Computed values

Task: estimate the PET-OMat-S (machine-learned potential) result for ScInTe2 in C2/m.
Answer: volume 31.2 Å³ per atom

Task: estimate the r2SCAN+D4 result for Cu3AsSe3S in R3m.
Answer: volume 20.3 Å³ per atom

Q: What does PBEsol give for MnPd2Pb in Fm-3m (biaxially strained by +1.2% in the (001) plane)?
A: The volume is 16.7 Å³ per atom.

Task: estimate the PET-MAD-S 1.6 (machine-learned potential) result for ordered In0.25Ga0.25Al0.5P0.5Sb0.5 in Pm.
Answer: volume 25.9 Å³ per atom

Q: What does PBEsol give for ordered Al0.25Ga0.75As0.5Sb0.5 in C2?
A: The volume is 25.5 Å³ per atom.

Task: estimate the PET-OMAD-S (machine-learned potential) result for ordered Mg0.5Zn0.5S0.75Se0.25 in R3m.
Answer: volume 21.6 Å³ per atom

Q: What does r2SCAN give for KC2S2 in I4/mmm?
A: The volume is 24.6 Å³ per atom.

Q: What does PBEsol give for YLu2TaO7 in Cmcm?
A: The volume is 12.6 Å³ per atom.